Within transition-state theory on r2SCAN+rVV10, the reaction O-[C3H9Si]* + GaCl3 → O-GaCl2* + [C3H9Si]Cl at a full inhibitor layer of (dimethylamino)trimethylsilane (bound by SiMe3(NMe2) + H* → SiC3H9* + C2H7N; 2.5 per nm²), less one molecule per cell, on amorphous HfO2 with 6.7 OH per nm² (1.19 nm² cell, gas at 10 Pa) (remark: not checked against measurements; one patch of a glass that a learned potential made; with estimated vibrations) is found to have a log₁₀ of the Arrhenius prefactor for the surface reaction starting from the adsorbed state, in s⁻¹, at 250 °C of 13.1.

Within transition-state theory on r2SCAN+rVV10, the reaction Mo(NtBu)2(NMe2)2 → Mo(NtBu)2(NMe2)* + NMe2* (Mo(NtBu)2(NMe2)2 = bis(tert-butylimido)bis(dimethylamido)molybdenum) at a full inhibitor layer of butanethiol (bound by BuSH → C4H9S* + ½ H2; 6.1 per nm²) on clean tungsten (110) surface (1.48 nm² cell, gas at 10 Pa) (remark: not checked against measurements; a surface atom is drawn up, over an unknown barrier; from a constrained structure, not a true saddle; with estimated vibrations) is found to have a log₁₀ of the Arrhenius prefactor for the surface reaction starting from the adsorbed state, in s⁻¹, at 250 °C of 9.3 and a log10[k(250 °C)/s⁻¹] for the adsorbed precursor state reacting of -76.8.

The reaction [C5H14NSi]* + NiCp2 → C5H5* + [C5H14NSi]Ni(C5H5)* (NiCp2 = bis(cyclopentadienyl)nickel) at a full inhibitor layer of (dimethylamino)trimethylsilane (bound by SiMe3(NMe2) → SiC5H14N* + ½ H2; 1.9 per nm²) on clean ruthenium (0001) surface (1.57 nm² cell, gas at 10 Pa) was studied in transition-state theory on r2SCAN+rVV10 (remark: not checked against measurements; from a constrained structure, not a true saddle; with estimated vibrations), where its log₁₀ of the Arrhenius prefactor for the surface reaction starting from the adsorbed state, in s⁻¹, at 250 °C equals 10.2 and its log10[k(250 °C)/s⁻¹] for the adsorbed precursor state reacting equals -19.2.

The reaction O-H* + CoCp(CO)2 → O-Co(CO)2* + CpH (CoCp(CO)2 = dicarbonyl(cyclopentadienyl)cobalt) at a full inhibitor layer of (dimethylamino)trimethylsilane (bound by SiMe3(NMe2) + H* → SiC3H9* + C2H7N; 2.8 per nm²) on a-SiO2 (4.1 OH/nm²) (1.45 nm² cell, gas at 10 Pa) was studied in transition-state theory on r2SCAN+rVV10 (remark: not checked against measurements; a higher saddle may lie on the way; one patch of a glass that a learned potential made; the slab has a lower form; with estimated vibrations), where its log₁₀ of the Arrhenius prefactor for the surface reaction starting from the adsorbed state, in s⁻¹, at 250 °C equals 12.8.

Within transition-state theory on r2SCAN+rVV10, the reaction Y(MeCp)3 → Y(MeCp)2* + MeCp* (Y(MeCp)3 = tris(methylcyclopentadienyl)yttrium) at a full inhibitor layer of aniline (bound by aniline → C6H6N* + ½ H2; 4.5 per nm²), less one molecule per cell, on clean TiN (100) facet (1.78 nm² cell, gas at 10 Pa) (remark: not checked against measurements; a surface atom is drawn up, over an unknown barrier; from a constrained structure, not a true saddle; with estimated vibrations) is found to have a log₁₀ of the Arrhenius prefactor for the surface reaction starting from the adsorbed state, in s⁻¹, at 250 °C of 12.0 and a log10[k(250 °C)/s⁻¹] for the adsorbed precursor state reacting of -55.3.

Within transition-state theory on r2SCAN+rVV10, the reaction [C4H9S]* + Ru(tmm)(CO)3 → [C4H9S]Ru(tmm)(CO)2* + CO (Ru(tmm)(CO)3 = tricarbonyl(trimethylenemethane)ruthenium) at a full inhibitor layer of diethyl sulfide (bound by Et2S → C4H9S* + ½ H2; 2.7 per nm²) on clean copper (111) surface (1.48 nm² cell, gas at 10 Pa) (remark: not checked against measurements; an unconfirmed saddle; with estimated vibrations) is found to have a log₁₀ of the Arrhenius prefactor for the surface reaction starting from the adsorbed state, in s⁻¹, at 250 °C of 12.6, a log10[k(250 °C)/s⁻¹] for the adsorbed precursor state reacting of -2.4 and a log10 of the reactive uptake coefficient at 250 °C of -17.2.

The reaction [C6H5N]H* + Hf(NMe2)4 → [C6H5N]Hf(NMe2)3* + HNMe2 (Hf(NMe2)4 = tetrakis(dimethylamido)hafnium) at a full inhibitor layer of aniline (bound by aniline → C6H6N* + ½ H2; 3.9 per nm²), less one molecule per cell, on (110) face of molybdenum with a half monolayer of atomic oxygen adsorbed in threefold hollow positions (2×1 periodicity) (1.82 nm² cell, gas at 10 Pa) was studied in transition-state theory on r2SCAN+rVV10 (remark: not checked against measurements; from a constrained structure, not a true saddle; with estimated vibrations), where its log₁₀ of the Arrhenius prefactor for the surface reaction starting from the adsorbed state, in s⁻¹, at 250 °C equals 7.8 and its log10[k(250 °C)/s⁻¹] for the adsorbed precursor state reacting equals -7.6.

The reaction [C4H9S]* + MoO2Cl2 → Cl* + [C4H9S]MoO2Cl* at a full inhibitor layer of butanethiol (bound by BuSH + OH* → C4H9S* + H2O; 5.7 per nm²) on OH-covered wurtzite CoO(0001) (5.7 bridging OH/nm²) as a model for the native oxide on Co (1.40 nm² cell, gas at 10 Pa) was studied in transition-state theory on r2SCAN+rVV10 (remark: not checked against measurements; from a constrained structure, not a true saddle; the top may be a constrained point on the way into the layer; with estimated vibrations), where its log₁₀ of the Arrhenius prefactor for the surface reaction starting from the adsorbed state, in s⁻¹, at 400 °C equals 12.2.

Within transition-state theory on r2SCAN+rVV10, the reaction Ru(chd)(CO)2* + H2 → RuH(CO)2(chd·H)* (and then RuC8H10O2 leaves to the gas) on product state of Ru(chd)(CO)3 → Ru(chd)(CO)2* + CO on amorphous Al2O3 with 7.2 OH per nm² (1.11 nm² cell, gas at 10 Pa) (remark: not checked against measurements; one patch of a glass that a learned potential made; the saddle covers only part of the step; the saddle may be that of another motion; the slab has a lower form; with estimated vibrations) is found to have a log₁₀ of the Arrhenius prefactor for the surface reaction starting from the adsorbed state, in s⁻¹, at 250 °C of 12.1 and a log10[k(250 °C)/s⁻¹] for the adsorbed precursor state reacting of 4.6.